Formula, System, Functional, Remark, Result
amorphous Al₂O₃ on an amorphous InGaZnO₄ substrate, "O vacancy with added Cl (charge +1; 2.1 Å into the amorphous Al2O3 from the interface; nearest its centre are Cl at 0.0 Å, Al at 2.2 Å and In at 2.6 Å) in a stack", PBEsol on HSE06 geometries, atoms' shifts narrowly missed their lab check; one small model of the interface; includes a wider rearrangement of the stack, defect-induced initial-state Al 2p binding-energy shift for one atom 3.2 Å from the defect center (higher-valued of 2 site types at that distance) 0.61 eV; change in initial-state O 1s binding energy caused by the defect at one atom 3.3 Å from its centre 0.38 eV; change in initial-state Ga 2p binding energy caused by the defect at one atom 3.7 Å from its centre 0.24 eV
reaction MoCp2* → Mo(Cp)* + (Cp)* on Si-terminated Mo5Si3(110), -, harmonic transition-state theory on RPBE//rev-vdW-DF2, "the barrier may be far too high, as the path may not begin at the reactant's lowest pose; the saddle is mainly another motion than the bond's breaking", "decadic logarithm of the forward rate coefficient in s⁻¹ at 200 °C 0.7; decadic logarithm of the forward rate coefficient in s⁻¹ at 300 °C 3.0; decadic logarithm of the forward rate coefficient in s⁻¹ at 400 °C 4.6; log₁₀(k_−1/s⁻¹), reverse step, per site with θ = 1 for each reacting adsorbate, T = 300 °C -2.2"
amorphous ZrSiO₄ network, one N2 molecule, r2SCAN+rVV10, not checked against measurements; a learned potential made the glass, "solution energy at the most stable site (relative to the free gas, negative if bound, median of 5 cells) 0.18 eV; median solution energy over 5 cells with zero-point correction (most favourable site in each, relative to the free gas, negative if bound) 0.23 eV"
aluminum nitride (AlN), "Be-vacancy pair (Be_Al–V_N), spin magnetic moments of 0 and 1 μB in charge states +2 and +1, respectively", DD-r2SCAN, "such barriers missed their lab check, and real ones can be far lower", "Marcus barrier for electron capture in charge state +2 1.97 eV; ΔE_b for hole capture, q = +1 (classical, from potential energy curves along the configuration coordinate) 0.12 eV; Marcus barrier for hole capture in charge state +1 0.09 eV"